[MS2] GaSn (P-6m2) (remark: doubtful: it includes the strain energy of another functional's geometry): enthalpy of formation = 0.04 eV per atom
[rVV10] C38H22 (P21/c) (remark: doubtful: the cell isn't fully relaxed): electron effective mass m* = 2.97 mₑ